{"formula": "V2MnCo9", "sg": "P4/mmm", "case": "Fe replacing Co (site 1 of 4), 5.56% Fe substitution", "xc": "r²SCAN", "remark": "doubtful", "electronic DOS in a window of about ±0.4 eV centered on the Fermi energy [states/eV per atom]": 0.878, "spin polarisation near the Fermi level [%]": -53.28, "total magnetic moment per cell [μB]": 24.42, "largest on-site spin moment [μB]": 3.030}
{"formula": "Sc2ZrGaN", "sg": "P4/mmm", "case": "neutral missing Ga atom, supercell size: 40 atoms", "xc": "r²SCAN", "mean radial displacement of the defect's first coordination shell (positive outward) [Å]": 0.039, "largest displacement magnitude among host-lattice atoms [Å]": 0.044}
{"formula": "Ga2Al2P3As(11-20) slab", "sg": "P3m1", "case": "3.9 Å thick", "xc": "GGA-PBEsol", "γ_surf [J m⁻²]": 0.7}
{"formula": "Zr5Ta3C4", "sg": "Cm", "xc": "HSE", "atomic volume [Å³ per atom]": 16}